Calculations on LiH$_2$PO$_2$ [No. 12] with r²SCAN+rVV10 shifted to the HSE06 gap yield a threshold energy for direct absorption of 1 per micrometer of 7.14 eV, a calculated absorption onset energy minus bandgap of 0.39 eV, a threshold energy for direct absorption of 10 per micrometer of 7.51 eV, a direct absorption coefficient at 589 nm of 0.00 per μm and a limiting efficiency of a 0.5-micrometre-thick solar cell based on the direct absorption spectrum of 0.0 %. Calculations on pyrochroite Mn(OH)2 [P-3m1] with r²SCAN+U+rVV10 shifted to the HSE06 gap yield a threshold energy for direct absorption of 1 per micrometer of 4.04 eV, a calculated absorption onset energy minus bandgap of 0.53 eV, a threshold energy for direct absorption of 10 per micrometer of 5.65 eV, a direct absorption coefficient at 589 nm of 0.00 per μm and a limiting efficiency of a 0.5-micrometre-thick solar cell based on the direct absorption spectrum of 0.2 %.